Task: estimate the rev-vdW-DF2 result for WVS2Se2 (P3m1) ((0001)-plane biaxial strain: +2.4%).
Answer: density of states within about 0.2 eV of the Fermi level 0.341 states/eV per atom, spin polarisation near the Fermi level -54.86 %, largest spin moment on one atom 0.737 μB, energy relative to the unstrained cell 14.62 meV/atom and mean in-plane stress, positive in tension 5.048 GPa

Task: estimate the PBE result for Pd6SiGe2 (P3) ((0001) plane strained biaxially by +2.4%, remaining dimensions unchanged).
Answer: density of states within about 0.2 eV of the Fermi level 0.251 states/eV per atom and mean in-plane stress, positive in tension 8.226 GPa

Q: What does PW91 give for NiCuAl2 (Imm2) (ε_[001] = -0.5%, uniaxial)?
A: The density of states within about 0.2 eV of the Fermi level is 0.372 states/eV per atom and the mean Fermi velocity is 6.846 10⁵ m/s.

Task: estimate the PBE result for Ga4NP2As (Amm2) (at a pressure of 8 GPa).
Answer: density of states within about 0.2 eV of the Fermi level 0.079 states/eV per atom

Q: What does SCAN give for W4Nb (I4/mmm)?
A: The density of states within about 0.2 eV of the Fermi level is 0.314 states/eV per atom.

Q: What does PBEsol give for CuAu-type NbIr?
A: The density of states within about 0.2 eV of the Fermi level is 0.803 states/eV per atom, the mean Fermi velocity is 6.271 10⁵ m/s, the Drude plasma energy (mean over directions) is 7.963 eV, the Drude plasma energy (in the basal plane) is 8.008 eV, the Drude plasma energy (along c) is 7.874 eV and the resistivity times mean free path, ρλ (mean over directions) is 5.699 10⁻¹⁶ Ω m².

Q: What does PBEsol give for MgSi2 (R-3m)?
A: The density of states within about 0.2 eV of the Fermi level is 0.272 states/eV per atom and the mean Fermi velocity is 7.904 10⁵ m/s.

Q: What does PBEsol give for Pd2MgNiO4 (C2/m)?
A: The density of states within about 0.2 eV of the Fermi level is 0.333 states/eV per atom and the largest spin moment on one atom is 0.000 μB.

Task: estimate the PBE result for AgCuS2 (P2_1/c).
Answer: density of states within about 0.2 eV of the Fermi level 0.394 states/eV per atom

Q: What does PBEsol give for AlCo (C2/m)?
A: The density of states within about 0.2 eV of the Fermi level is 1.025 states/eV per atom, the spin polarisation near the Fermi level is -33.68 % and the largest spin moment on one atom is 0.716 μB.

Task: estimate the rVV10 result for MnFe2Co (Cmmm) ((100)-plane biaxial strain: +1.5%).
Answer: density of states within about 0.2 eV of the Fermi level 1.317 states/eV per atom, mean Fermi velocity 2.540 10⁵ m/s, spin polarisation near the Fermi level 2.97 % and largest spin moment on one atom 2.210 μB

Q: What does SCAN give for ordered Ta0.5Nb0.5N (P3m1)?
A: The density of states within about 0.2 eV of the Fermi level is 0.234 states/eV per atom and the mean Fermi velocity is 3.334 10⁵ m/s.

Q: What does r2SCAN give for Ti3MoN2 (Imm2)?
A: The density of states within about 0.2 eV of the Fermi level is 0.606 states/eV per atom.

Task: estimate the r2SCAN result for L10 PtPd (P4/mmm).
Answer: density of states within about 0.2 eV of the Fermi level 1.811 states/eV per atom

Q: What does r2SCAN give for ordered InSbSe1.5Te1.5 (Imm2) (ε_[001] = -3%, uniaxial)?
A: The density of states within about 0.2 eV of the Fermi level is 0.350 states/eV per atom, the energy relative to the unstrained cell is 3.036 meV/atom and the uniaxial stress, positive in tension is -1.153 GPa.

Task: estimate the r2SCAN result for Li3Ag3Sn2 (Pmm2) ((001)-plane biaxial strain: -4.5%).
Answer: density of states within about 0.2 eV of the Fermi level 0.285 states/eV per atom

Q: What does PBEsol give for ordered CoNiSb0.5As1.5 (Pmm2) (at a pressure of 20 GPa)?
A: The density of states within about 0.2 eV of the Fermi level is 0.527 states/eV per atom.

Q: What does r2SCAN give for Pd (Fm-3m)?
A: The density of states within about 0.2 eV of the Fermi level is 2.076 states/eV per atom, the mean Fermi velocity is 2.880 10⁵ m/s, the shear modulus (Hill average) is 41.32 GPa, the Young's modulus (Hill average) is 115.4 GPa, the elastic constant C11 is 216.8 GPa and the elastic constant C12 is 170.9 GPa.
When it is measured, the shear modulus is 43 GPa (polycrystal, coarse-grained, fully dense), the Young's modulus is 117 GPa (cold worked), the C11 is 226.2 GPa (280 K) and the C12 is 176 GPa (cubic, single crystal, 298 K, adiabatic).

Task: estimate the revTPSS result for platinum monogermanide (F-43m).
Answer: density of states within about 0.2 eV of the Fermi level 0.420 states/eV per atom and mean Fermi velocity 9.618 10⁵ m/s

Q: What does r2SCAN give for CdGeAs4P2 (P-6m2) (at a pressure of 3 GPa) (remark: doubtful)?
A: The density of states within about 0.2 eV of the Fermi level is 0.303 states/eV per atom.

Task: estimate the PBE result for Si2CGe (R3m) ((0001)-plane biaxial strain: +1.6%).
Answer: density of states within about 0.2 eV of the Fermi level 0.193 states/eV per atom

Q: What does PBEsol give for C15 ScAl2?
A: The density of states within about 0.2 eV of the Fermi level is 0.616 states/eV per atom.

Q: What does PBEsol give for V2PdNiSi2 (R3m)?
A: The density of states within about 0.2 eV of the Fermi level is 0.815 states/eV per atom, the spin polarisation near the Fermi level is -20.08 % and the largest spin moment on one atom is 0.655 μB.

Task: estimate the revPBE result for L10 VIr (P4/mmm) ((001)-plane biaxial strain: +1.5%).
Answer: density of states within about 0.2 eV of the Fermi level 1.170 states/eV per atom, mean Fermi velocity 3.975 10⁵ m/s and mean in-plane stress, positive in tension 5.729 GPa